When an O atom (neighbours Ga at 1.85 Å (which has 4 O), In at 2.19 Å (6 O), In at 2.28 Å (6 O), In at 2.36 Å (6 O)) in amorphous In-Ga-Zn-O (In:Ga:Zn = 3:1:2) (melt-quench model no. 3, without defects, 1 eV smearing, energy calibration from the experimental ZnO peak position) is calculated with r²SCAN with half a core hole (remark: such values missed their lab check; a learned potential made the glass), the O K-edge absorption threshold (taken at a cross-section of 0.25 Mb) is 531.94 eV, the spectral centroid Ec of the oxygen K-edge absorption in the range 528 to 548 eV is 538.65 eV, the O K-edge XANES peak energy (peak 1 of 4) is 534.0 eV, the hν at the 2nd of 4 O K-edge absorption maxima is 537.2 eV, the energy of the 3rd of 4 peaks in the O K-edge XAS spectrum is 540.3 eV and the O K-edge XAS peak position (4th of 4 peaks) is 547.1 eV. When defect complex of an indium vacancy and an added hydrogen atom near the a-Al₂O₃/a-In₃GaZn₂O₈ heterointerface (depth in a-In₃GaZn₂O₈ = 2.3 Å, relative to interface 1) is calculated with HSE (remark: one site in one model; the glass itself may hold the carrier; the defect moves or rebonds away from this site; includes a wider rearrangement of the stack; this method missed its lab check), the thermodynamic transition level ε(0/-2) relative to the valence band maximum of amorphous In₃GaZn₂O₈ is 1.68 eV. When the gas-phase reaction Al(CH2CHCH2)(C2H5)2 → Al(C2H5)2 + CH2CHCH2 is calculated with r²SCAN-D4//PBE0-D3(BJ) (remark: not checked against measurements), the ΔH_298K of reaction is 269.1 kJ mol⁻¹. When CH₃CC* + O* → CH₂CC* + OH* on Cu(111) is calculated with harmonic transition-state theory on rev-vdW-DF2 (remark: this method missed its lab check on barriers), the log10(kf/s⁻¹) at 200 °C, per site at unit coverages is 7.7, the log10(kf/s⁻¹) at 300 °C, per site at unit coverages is 8.5, the log10(kf/s⁻¹) at 400 °C, per site at unit coverages is 9.0 and the lg(k_rev/s⁻¹) at 300 °C, site-normalised, unit coverages is 10.2. When the gas-phase dissociative electron attachment e⁻ + SnMe(CF3) → Sn(CF3) + CH3⁻ is calculated with PBE0-D3(BJ)//ωB97X-D3(BJ) (remark: not checked against measurements), the thermodynamic energy threshold E_thr at 0 K is 2.44 eV. When the reaction Cl(g) → Cl(surface) on initially bare β-Si3N4(10-10), after adsorbing 13.6 Cl per nm² (1.32 nm² cell) is calculated with rev-vdW-DF2//r²SCAN+rVV10 (remark: not checked against measurements; a rebuilt layer, which a real surface needn't reach), the coverage-averaged reaction energy, 0 → this coverage is -2.32 eV. When the N_O defect in a-In-Ga-Zn-O with a cation ratio of In:Ga:Zn = 1:1:4 (O site originally coordinated by two Zn (1.97, 1.97 Å) and two In (2.08, 2.48 Å), Fermi level at the CBM, relative to ½N₂ and ½O₂) is calculated with r²SCAN (remark: a learned potential made the glass; not checked against measurements, and a related check on crystals missed; one site in one model), the defect formation energy E^f[X^q] for q = +1 is 5.09 eV and the defect formation energy E^f[X^q] for q = -1 is 4.13 eV. When C54 TiSi₂ (r2SCAN-relaxed structure, a < b < c) is calculated with r²SCAN, the areal ballistic conductance for transport normal to the (111) plane is 0.640 ×10¹⁵ S/m². When Mn_6 on clean TiN(100) (energetically preferred flat adsorption geometry) is calculated with r²SCAN+rVV10, the shortest Mn-Mn bond length in the cluster is 2.73 angstrom, the closest contact with a surface N atom is 2.05 angstrom, the net Bader charge of the cluster is 0.91 e, the sum of the Hirshfeld spin moments of the cluster atoms is 0.1 μB and the metal–support adhesion energy of the whole cluster, with the free cluster held in its adsorbed shape (positive if bound) is 10.07 eV. We ran a collision-limit estimate on r²SCAN-D4//PBE0-D3(BJ) with Lindemann falloff on the gas-phase reaction CH3N(CH3)CHCH2 → CH3NCHCH2 + CH3 (remark: not checked against measurements) and found that its lg(k_upper / s⁻¹) at 300 °C, 100 Pa of N₂ is -4.2. We ran RPBE//rev-vdW-DF2 on Al(N(CH₃)₂)Cl* → AlCl* + N(CH₃)₂* on the Al/Ir-terminated IrAl(110) surface (remark: this method puts whole depositions too far uphill) and found that its reaction energy relative to isolated adsorbed species, without coadsorbate interactions is 0.59 eV. We ran PBEsol ΔSCF on r²SCAN+rVV10 geometries on an N atom (bonded to H and 2 C) of gaseous N,N'-dimethylacetamidine (HMe-amd) (isolated molecule) and found that its N 1s core-electron binding energy (CEBE) relative to vacuum after calibration to a single measured line is 405.21 eV and its N 1s binding energy shift relative to N bonded to 3 H in gas-phase NH₃ is -0.31 eV. When randomly distributed Ru vacancies in tetragonal Ru₂Al₃ (space group I4/mmm) (3.0 defects per 100 lattice sites, i.e. 8% of the Ru sublattice) is calculated with GGA-PBEsol, the typical Ru–Ru nearest-neighbor distance is 3.01 angstrom, the typical distance d(Ru–Al) to the closest Al atom is 2.50 angstrom and the typical Al–Al nearest-neighbor distance is 2.70 angstrom. We ran rev-vdW-DF2 on SiH₃SiHSiH₃(ads) on NiSi(111) (Ni/Si-terminated, precovered with Cp at 1.9 × 10¹⁴ cm⁻²) (cell cross-section 1.54 nm^2) (remark: this method missed its lab check on clean surfaces) and found that its energy of formation from SiH₄(g) and H₂(g) is -1.24 eV. We ran rev-vdW-DF2 on SiFCH₃* → SiCH₃* + F* on the Si-terminated Mo₃Si(110) surface (remark: not checked against measurements) and found that its reaction energy relative to isolated adsorbed species, without coadsorbate interactions is -0.06 eV. When the band of the in-plane vibration of H bonded to three Co (mixed with the up-and-down vibration of H bonded to three Co; the highest in wavenumber of 4 such; 6 modes per cell) on Co(0001), with a full layer of H in fcc hollows (supercell cross-section 0.8 nm²) is calculated with rev-vdW-DF2 (remark: such values missed their lab check in r2SCAN+rVV10), the intensity-weighted band center in the harmonic approximation is 1182 1/cm. We ran HSE on Ge on Si's site next to interstitial Cr in diamond cubic Si (space group Fd-3m) (charge +1, spin 5/2, about C2v symmetry, nucleus: Si with 4 Si at 2.33 to 2.35 Å, 4.8 Å from the atom with the most spin, mean of 2 alike) and found that its integrated spin magnetization in the atom's Voronoi volume is 0.008 electrons, its net s-electron spin within the atom's projector augmented-wave sphere is 0.002 electrons, its spin-up minus spin-down p occupation in the atom's PAW sphere is -0.002 electrons and its Nd↑ − Nd↓ in the atom's PAW sphere is 0.002 electrons. We ran transition-state theory on HSE06-D3(BJ)//r²SCAN+rVV10 on the reaction O-[C5H13O2Si]* + MoO2Cl2 → O-MoOCl2(O[C5H13O2Si])* at a full inhibitor layer of trimethoxy(propyl)silane (bound by Si(nPr)(OMe)3 + H* → SiC5H13O2* + CH4O; 1.6 per nm²) on amorphous Ta₂O₅ with 4.7 OH/nm² (1.27 nm² supercell, gas pressure 10 Pa) (remark: not checked against measurements; one patch of a glass that a learned potential made; the slab has a lower form; with estimated vibrations) and found that its log10 of the first-order rate constant for reaction of the adsorbed species, in s⁻¹, at 400 °C is 1.7. We ran rev-vdW-DF2 on the reaction H2* → 2 H* on Si-terminated tetragonal MoSi2(112) precovered with 12.1 Si per nm² (cell cross-section 1.24 nm^2) (remark: not checked against measurements; the surface itself rearranges; the layer rearranges into a lower form than its reference) and found that its reaction energy relative to isolated adsorbed species, without coadsorbate interactions is -1.09 eV. When the transition state in the aqueous cleavage of the In-O bond of In(OH)2(H2O)-OSi(OH)3 (a cluster model of a silicate of In) by water (3 further explicit waters, in pure water, hydrolysis; at this point: In-O breaks) is calculated with ωB97M-V/SMD//B3LYP-D4, the In-O WBO (bond to leaving group) is 0.08, the IAO-derived charge of the indium center is 1.59 e and the q_IAO(leaving O) is -0.91 e. We ran r²SCAN+rVV10 on the reaction O-H* + TaCl5 → O-TaCl4* + HCl (first ligand exchange) on hydroxylated monoclinic HfO₂(1̄11) with 2.3 terminal and 2.3 bridging OH/nm² (periodic surface cell, 1.31 nm²) (remark: not checked against measurements) and found that its reaction energy from separated reactants to separated products, best site found is -2.11 eV. When CO adlayer on Al-terminated Al₃Ti(110) (cell cross-section 1.4 nm^2) is calculated with rev-vdW-DF2 (remark: not checked against measurements; the surface itself rearranges), the adsorption energy per adsorbate averaged over the adlayer, 6.4 per square nanometre, negative if bound is -1.05 eV and the adsorption energy per adsorbate averaged over the adlayer, 8.6 per square nanometre, negative if bound is -0.99 eV. When interstitial O in amorphous In-Zn oxide (In:Zn = 2:1) (at a site where it rests at charge 0 as a peroxide ion, with O bonded to In at 2.22 Å, In at 2.25 Å, and O bonded to In at 2.22 Å, In at 2.31 Å, Zn at 2.40 Å) is calculated with HISS (remark: a learned potential made the glass; not checked against measurements, and a related check on crystals missed; a single hole may be bound too weakly; one site in one model), the (0/-) thermodynamic transition level below the conduction band edge is 0.56 eV, the (-/2-) thermodynamic transition level below the conduction band edge is 1.62 eV, the (0/-) thermodynamic transition level above the valence band edge is 2.31 eV and the (-/2-) thermodynamic transition level above the valence band edge is 1.25 eV. When a Si atom (bonded to 3 O at 1.63 to 1.66 Å and 1 Si at 2.39 Å; 1.3 Å from the defect's centre; 2.5 Å into the amorphous SiO2 from the Si/SiO2 interface at the channel's lower face) at an O vacancy (charge 0; 2.2 Å into the amorphous SiO2 from the Si/SiO2 interface at the channel's lower face) in a stack of HfO2/SiO2 on Si(001) is calculated with r²SCAN ΔSCF on HSE06 geometries (remark: atoms' shifts narrowly missed their lab check; one small model of the interface; the frozen core made Si's shifts 12% too large in test molecules; includes this model's interface dipole), the silicon 2p core-electron binding energy relative to its average inside the Si with the defect absent is 2.19 eV. We ran HSE on w-BeO:Mg with Mg at 50% of cation sites (zero pressure, one Be₂₄Mg₂₄O₄₈ SQS, single-domain state) (remark: not checked against measurements) and found that its piezoelectric stress coefficient e33 is 2.21 C m⁻², its piezoelectric stress coefficient e31 is -0.61 C m⁻², its piezoelectric stress coefficient e15 is -0.20 C m⁻² and its effective thin-film piezoelectric coefficient e31,f is -1.94 C m⁻². We ran r²SCAN on Cl migration by the interstitial mechanism in C (space group Fd-3m) (path: the lowest for long-range travel, charge +1) (remark: this method missed its lab check) and found that its migration energy Em at ΔV/V0 = -1.5% (hydrostatic) is 0.682 eV, its migration energy Em at ΔV/V0 = +1.5% (hydrostatic) is 0.683 eV, its lowest migration barrier over all orientations under +2% biaxial strain in the (001) plane is 0.382 eV, its lowest migration barrier over all orientations with uniaxial stress along [110] giving -1% strain is 0.672 eV and its lowest migration barrier over all orientations with uniaxial stress along [110] giving +1% strain is 0.793 eV. When ring-opening reaction of cyclo[CCCH(O)CHCHCH]* to adsorbed CCHCHCHCH(C)O over Ru(101̄1) is calculated with rev-vdW-DF2 (remark: not checked against measurements), the reaction energy relative to isolated adsorbed species, without coadsorbate interactions is -0.26 eV. When the surface reaction CHC* → C2* + H* on the Si-terminated PtSi(011) surface (axes b < a < c) is calculated with r²SCAN+rVV10//rev-vdW-DF2 (remark: the same calculation in rev-vdW-DF2 missed its lab check), the reaction barrier measured from the adsorbed reactant is 1.98 eV. We ran r²SCAN+rVV10 on Pt(110)-(1×2), with missing rows (remark: the slab's magnetism may be an artefact) and found that its d-band centre of top-layer Pt with respect to EF is -2.39 eV. We ran CCSD(T)//ωB97X-D3(BJ) on gaseous SiH3(NiPr2) (name: (diisopropylamino)silane (DIPAS)) (remark: not checked against measurements) and found that its IE_v is 8.13 eV and its IE_ad is 7.73 eV. We ran r²SCAN + a Boltzmann size-effect model on B19 MoIr ((011)-oriented single crystal, current direction [100], completely diffuse boundary scattering at the surfaces) (remark: not checked against measurements; its bulk resistivity comes from a calculation that missed its lab check; the phonons aren't converged) and found that its resistivity of a 5 nm wide square wire at 295 K is 22.7 μΩ-cm, its resistivity of a 10 nm wide square wire at 295 K is 17.2 μΩ-cm and its resistivity of a 20 nm wide square wire at 295 K is 14.2 μΩ-cm. When wurtzite GaN ((0001) film at 0% biaxial strain, lowest unconstrained path found for polarization reversal in 48 formula units) is calculated with r²SCAN+rVV10, the V/N_cation at the transition state is 23.01 Å3, the saddle-point c/a ratio is 1.658 and the calculated VBM–CBM gap (at the transition state) is 2.26 eV.